Computed values

DFT (PBE) run on Ga1 Hf1 Rh1(10-10) surface in P-62m, 18.8 Å slab finished: work function = 4.18 eV
DFT (PBE) run on Al2 As1 Ga2 N3(010) surface in Cm, 8.4 Å slab finished: computed smallest direct gap = 0.927 eV